r²SCAN gives GaLaZn [Ima2, no. 46] (on the lattice of LaZnAl) a DOS within ~0.2 eV of EF of 0.356 states/eV per atom, a direction-averaged Drude plasma frequency of 2.156 eV and a mean ρ0 × λ over crystal directions of 44.45 10⁻¹⁶ Ω m². PET-OMat-S (machine-learned potential) gives La2Rh [Fm-3m, no. 225] an E_form of -0.46 eV atom⁻¹. OFR2 gives Al2HfTa [P4/mmm, no. 123] a DOS within ~0.2 eV of EF of 0.577 states/eV per atom. PET-OMAD-S (machine-learned potential) gives HfZrC2 [P4/mmm] a Hill-averaged shear modulus GH of 147.3 GPa, an E_VRH of 362.7 GPa, a highest Γ-point phonon frequency of the simulation cell of 547.7 cm^-1, a mixing energy relative to ZrC and HfC in the Fm-3m structure of 4.357 meV/atom, a polycrystalline Poisson's ratio ν (Hill average) of 0.231 and a longitudinal sound velocity vl (polycrystalline) of 6.565 km s⁻¹.